Calculations on Ag2MgSiS4 (space group I-42m) with HSE06 hybrid DFT yield a calculated minimum direct band gap of 2.73 eV, a density ρ of 3.76 g cm⁻³ and an energy relative to competing phases of 14 meV atom⁻¹. Calculations on KCdI3 (space group No. 15) with HSE06 hybrid DFT yield a calculated minimum direct band gap of 3.57 eV, a density ρ of 3.62 g cm⁻³ and an energy relative to competing phases of 11 meV atom⁻¹.